HfZrTi2N4 (Cmmm), +4.5% biaxial strain in the (001) plane, other dimensions held by PW91 → electronic DOS in a window of about ±0.2 eV centered on the Fermi energy 0.509 states/eV per atom, E(ε) − E(0) 76.44 meV atom⁻¹, mean in-plane stress σ∥ (positive = tensile) 22.75 GPa
EuAl2Si2 (P-3m1), +1.5% uniaxial strain along [0001] by PBE+U (remark: doubtful) → electronic DOS in a window of about ±0.2 eV centered on the Fermi energy 0.184 states/eV per atom, spin polarisation of the electronic states near the Fermi level 25.75 %
SrCaRu2O6 (Amm2), +1.6% [001] uniaxial strain by GGA-PBEsol (remark: doubtful: the k-mesh, or the interpolation on it, may be too coarse) → electronic DOS in a window of about ±0.2 eV centered on the Fermi energy 0.696 states/eV per atom, spin polarisation of the electronic states near the Fermi level 0.90 %, maximum spin magnetic moment on a single atom 0.130 Bohr magnetons
Ge3Si2C (Imm2), 10 GPa by GGA-PBE → electronic DOS in a window of about ±0.2 eV centered on the Fermi energy 0.095 states/eV per atom